Simulation summary

An ordered monolayer of the sulfonic acid C10H5F17O3S (R-SO3H → RSO3* + H*, R = 1H,1H,2H,2H-perfluorodecyl, H* on a surface anion) on unmodified MgO (100) surface (3.79 molecules per nm², 2 per cell) was studied in rev-vdW-DF2 (remark: this kind of calculation missed its lab check; such changes were mostly too negative), where its vacuum level shift ΔE_vac on coating, excluding band bending equals 2.43 eV. The reaction B2H6 → H* + B2H5* (dissociative adsorption) on uncovered TiN(100) surface (1.16 nm² cell) was studied in r2SCAN+rVV10, where its q_Bader of the reacting Ti atom at the TS equals 1.85 e, its q_Bader of the reacting B atom at the TS equals 0.98 e and its q_Bader of the reacting H atom at the TS equals -0.47 e. gaseous RuCl2 (name: ruthenium dichloride) was studied in binary-encounter-Bethe (BEB) theory on G0W0 levels//ωB97X-D3(BJ) (remark: not checked against measurements), where its electron collisional ionisation rate coefficient in a Maxwellian plasma with kT_e = 2 eV equals 3e-16 m³/s, its electron collisional ionisation rate coefficient in a Maxwellian plasma with kT_e = 3 eV equals 2.7e-15 m³/s, its electron collisional ionisation rate coefficient in a Maxwellian plasma with kT_e = 5 eV equals 1.8e-14 m³/s and its electron collisional ionisation rate coefficient in a Maxwellian plasma with kT_e = 10 eV equals 9.2e-14 m³/s. The Sc_Al-Vac_N complex in w-AlN (charge +3) was studied in r2SCAN, where its average net Bader charge of 2 aluminum atoms at a distance of 3.3 Å from the defect centre equals 2.40 e, its average net Bader charge of 2 nitrogen atoms at a distance of 3.6 Å from the defect centre equals -2.39 e and its N Bader charge (one atom, 5.1 Å from the defect center) equals -2.44 e. Within HSE06-D3(BJ)//r2SCAN+rVV10, a neutral Te atom on Ge's site in clean germanium (001) surface with a 2×1 reconstruction (1.28 nm² cell) (remark: r2SCAN+rVV10 missed its lab check; may include the trapping of the dopant's carrier) is found to have a ΔE_seg (L9 → L2), <0 favourable of -1.85 eV and an energy change on moving the atom from the ninth to the third layer, beneath a dimer row of -1.21 eV. Within rev-vdW-DF2//r2SCAN+rVV10, the reaction O-Co(C5H5)* + HCOOH → O-Co(O2CH)* + CpH (co-reactant's ligand exchange; following O-H* + CoCp2 → O-Co(C5H5)* + CpH; the grafted Co is bonded to one O and one OH of the surface) on hydroxylated α-cristobalite SiO2(101) with 4.9 single silanols per nm² (1.63 nm² cell) (remark: r2SCAN+rVV10 missed its lab check on barriers; a lower path may exist; a spin crossing wasn't calculated; its electronic state is in doubt; the reference surface isn't in its lowest form) is found to have an activation barrier relative to the adsorbed state of 1.19 eV, a ΔE_TS with reactants at infinite separation as reference of 0.16 eV and an overall energy barrier including desorption (largest rise from any state to a later one) of 1.58 eV. The Te PKA in Sb2Te3 (tetradymite structure, bonded to 3 Sb, 140-atom cell at 0 K, at r2SCAN+rVV10's lattice, kicked about 3° off [11-20], 42° from pointing at a bonded neighbour, on a line that passes 0.2 Å from the Te atom 4.3 Å ahead, one trajectory after a recoil of 8.29 eV) was studied in PBEsol on r2SCAN geometries (remark: not checked against measurements), where its E_stored (relaxed defect configuration) equals 2.02 eV. V_O near the interfaces of SiO2 on polar-terminated GaN (1.1 Å into the amorphous SiO2 from interface 2, the N face, (000-1), of GaN against SiO2, total charge 0, reaction: Si-Si + H2 → Si-H + H-Si) was studied in RPBE + transition-state theory with a kT/h prefactor (remark: one path at one site in one model; not checked against measurements), where its common logarithm of the forward rate coefficient in s⁻¹, with zero-point correction, at 125 °C equals -20.0, its common logarithm of the forward rate coefficient in s⁻¹, with zero-point correction, at 400 °C equals -6.3, its log10(k_reverse [s⁻¹]) at 125 °C, incl. ZPE equals -5.9 and its log10(k_reverse [s⁻¹]) at 400 °C, incl. ZPE equals 2.0. Within HSE06, the Zn_Ga-Vac_Ga complex in wurtzite GaN in #186 (net spin 3 μB at charge -1 and 2 μB at charge -2) (remark: the spin is unsure; the pair isn't bound at some charges; from an extrapolated curve; such barriers missed their lab check, and real ones can be far lower) is found to have an E_b,n (classical, CC diagram, q = -1 before capture) of 0.52 eV. The recoil ejection of ZrF from the surface of monoclinic ZrO2(-111), initially bare, with O replaced by 2 F at 10.5 per nm² (kick along the outward normal to the group ZrF as a whole with ligands that it shared with its neighbours, which has 3 Zr-O, 4 Zr-F and 1 F-Zr bonds to the surface and whose Zr lies 4.33 Å below the highest atom, 1.33 nm² cell at 0 K) was studied in r2SCAN (remark: not checked against measurements), where its frozen-geometry removal energy E_rem of neutral ZrF equals 21.41 eV. An O atom (bonded to 4 In at 2.10 to 2.54 Å) in amorphous In-Zn-O with In:Zn = 5:1 (defect-free, quenched sample 4) was studied in LAK on r2SCAN geometries (remark: such values missed their lab check; a learned potential made the glass), where its ¹⁷O quadrupole coupling C_Q (eQV_zz/h) equals -2.05 MHz. Within RPBE//rev-vdW-DF2, the reaction Ru(PhEt)(chd)* → Ru(chd)* + PhEt* on Ru(10-15) precovered with 5.9 NH per nm² (1.69 nm² cell, PhEt: ethylbenzene, chd: 1,3-cyclohexadiene) (remark: a bond is so stretched that an adsorbate may be little more than its pieces; the layer rearranges into a higher form than its reference, and a lower one may exist; an adsorbate's ring lies on the surface, and has nearly left its metal; it may split as it lands; the search may have missed a lower arrangement of the layer; the reactant is unbound in this method, so this means little) is found to have an activation energy from the adsorbed reactant of 0.39 eV. A Cl atom (bonded to Zr; one of 4 alike) of intact adsorbed ZrCl4 on F-terminated Si(100)-(2×1) (one F per dimer atom) (coverage 0.85 per nm²) was studied in PBEsol ΔSCF on r2SCAN+rVV10 geometries (remark: not checked against measurements; at best metastable, as a reacted form is lower), where its ΔBE(Cl 2p3/2) vs. Cl bonded to Zr in ZrCl4(g) equals -1.16 eV. TiO2 in the rutile structure with Ti partially replaced by Zn and Ta (2 and 4, respectively, in 12 formula units) (lowest arrangement found, stress-free, space group Cmmm, the ideal rutile cell's axes a ≤ b) was studied in r2SCAN+rVV10 (remark: not checked against measurements), where its a-axis length equals 4.648 Å, its length of lattice vector b equals 4.648 Å, its unit-cell edge length c equals 3.019 Å, its volume per formula unit equals 32.61 Å3 and its max(abs(α − 90°), abs(β − 90°), abs(γ − 90°)) equals 0.3 degrees. the gas-phase dissociative ionization e⁻ + NbCl4(NEtMe) → NbCl3(NEtMe)⁺ + Cl + 2 e⁻ was studied in PBE0-D3(BJ)//ωB97X-D3(BJ) (remark: not checked against measurements), where its thermochemical onset at 0 K equals 9.94 eV. Zr on Y's site next to interstitial H in cubic Y2O3 in Ia-3 (charge -1, C1 symmetry, local vibrational mode: the 2nd highest of 3) was studied in RPBE at r2SCAN's lattice, where its wave number within the harmonic approximation equals 1088 cm-1. the reaction TiI4* + Si* → TiI3* + SiI* on Si/Ti-terminated C54-TiSi2(131) (axes a < b < c) was studied in harmonic transition-state theory on optB88-vdW//rev-vdW-DF2 (remark: the same calculation in rev-vdW-DF2 missed its lab check on barriers; a lower path, on which other bonds change too, may exist), where its log10 of the site-normalized forward rate constant in s⁻¹ at unit coverages, 200 °C equals -3.4, its log10 of the site-normalized forward rate constant in s⁻¹ at unit coverages, 300 °C equals -0.7, its log10 of the site-normalized forward rate constant in s⁻¹ at unit coverages, 400 °C equals 1.3 and its log10 k_b (s⁻¹ per site, unit coverages) at 300 °C equals -1.8. GaSb (F-43m) with Sn on 6.25% of the Ga sites (1.1×10²¹ cm⁻³) (periodic array of neutral dopants, at the undoped r2SCAN+rVV10 lattice, no spin-orbit coupling) was studied in LAK on r2SCAN geometries (remark: not checked against measurements), where its Fermi-surface band velocity as a fraction of the undoped band's, corrected for folding by the dopant superlattice equals 1.01, its retained spectral weight (unfolded band, Fermi surface) equals 86 %, its Sn contribution to the band at the Fermi level equals 8.7 % and its Fermi-surface band character from the original atom on the dopant site, before substitution equals 2.9 %. Within HSE06, the point defect Mg_Ge in hexagonal GeO2 (charge -1, spin 1/2, about C2 symmetry, nucleus: Ge with 4 O at 1.73 to 1.74 Å, 4.43 Å from the atom with the most spin, mean of 2 alike) (remark: the isotropic part lacks core polarization) is found to have an isotropic hyperfine coupling A_iso of the ⁷³Ge nucleus of 0.71 MHz and a b(⁷³Ge) (hyperfine tensor with A∥ = a + 2b) of 0.02 MHz. One He atom in LaAlO3 in non-crystalline form (at one cell's lowest site, centred 2.56 Å from the nearest atom of the undisturbed glass, closest contacts He to O 2.62 Å and He to O 2.62 Å, at rest) was studied in r2SCAN+rVV10 (remark: a learned potential made the glass), where its net charge on the He atom by Bader partitioning equals -0.03 e, its greatest distance moved by any atom of the glass equals 0.07 Å and its glass strain energy equals 0.01 eV. A Zn atom (bonded to 4 O; 3.61 Å from the defect) at an O vacancy (charge 0; the missing O was bonded to 1 Ga and 2 Zn; nearest metals Ga at 1.5 Å, Zn at 1.6 Å, Zn at 1.7 Å, Zn at 3.5 Å and Zn at 3.6 Å) in amorphous Ga-Zn oxide (Ga:Zn = 1:1) was studied in r2SCAN (remark: such values missed their lab check; a learned potential made the glass), where its C_Q(⁶⁷Zn) equals 23.6 MHz and its electric field gradient asymmetry parameter equals 0.72. Within HSE06, the O_P-S_P complex in cubic InP in #216 (charge +1, spin 1/2, about Cs symmetry, nucleus: In with 1 O at 2.30 Å and 3 P at 2.57 to 2.59 Å, 3.74 Å from the atom with the most spin, mean of 2 alike) (remark: this charge is never the stable one; the isotropic part lacks core polarization) is found to have a smallest-magnitude principal value of the ¹¹⁵In hyperfine tensor of 558 MHz, an indium-115 hyperfine tensor eigenvalue with the second-largest absolute value of 559 MHz and a largest-magnitude principal value of the ¹¹⁵In hyperfine tensor of 629 MHz. Within rev-vdW-DF2, NbCl5* → NbCl4* + Cl* over Si-terminated NbSi2(10-12) in the presence of 3.3 N(CH3)2 per nm² (1.53 nm² cell) (remark: this method missed its lab check on clean surfaces' barriers; the layer rearranges into a higher form than its reference, and a lower one may exist; the saddle has no imaginary mode on a rigid slab; the surface itself rearranges; the search may have missed a lower arrangement of the layer) is found to have an activation energy from the adsorbed reactant of 0.18 eV. Within PBE0-D3(BJ)/SMD//B3LYP-D4, the aqueous cleavage of the Cd-S bond of Cd(OH)(H2O)2-SH (a cluster model of CdS) by HF (3 further explicit waters, etchant at 1 mol/L, a path on which the metal first binds the new group) (remark: this method missed its lab check; the change with temperature is unreliable; the metal has fewer neighbors than in many solids, so may react far more easily than its film; the metal may hold too few waters; ωB97M-V's barriers on metals are below measured ones) is found to have a log10 k (Eyring, per bond, k in s⁻¹, 80 °C, 1 M etchant) of 2.7.